First-principles data

Q: What does LAK give for calcite-type FeCO3?
A: The ΔHf is -1.5 eV atom⁻¹.
Experimentally, it has a formation enthalpy of -740.57 kJ/mol (siderite, 298 K).

Task: estimate the SCAN result for ZrSiO4 in I41/amd, No. 141.
Answer: ΔHf -3.5 eV atom⁻¹
Experiment gives ZrSiO4 (I41/amd) a formation enthalpy of -486 kcal/mol (zircon, 298 K).